First-principles data

We ran rev-vdW-DF2 on the reaction Ru(tmm)(CO)3* + O* → Ru(CO)3* + CH2C(CH2)CH2O* on Ru(0001) precovered with 10.1 O per nm² (1.59 nm² cell, tmm: trimethylenemethane) (remark: the barrier may be far too high, as the path may not begin at the reactant's lowest pose; the barrier may be too low, as DFT didn't follow the whole path; DFT didn't follow the whole path) and found that its r(Ru···C) of the scissile bond in the transition structure is 3.38 Å, its dTS(C-O), forming bond is 1.47 Å, its magnitude of the TS imaginary frequency with the slab atoms held fixed is 56 cm-1, its net Bader charge of the adsorbate at the transition state is -0.30 e and its ΔZPE‡ (forward) is 0.01 eV.